La3Pd2Cu9 (Immm, orthorhombic)
functional: r²SCAN
Cu–Cu nearest-neighbor distance: 2.51 angstrom
minimum Pd–Cu interatomic distance: 2.63 angstrom
minimum La–Cu interatomic distance: 2.93 angstrom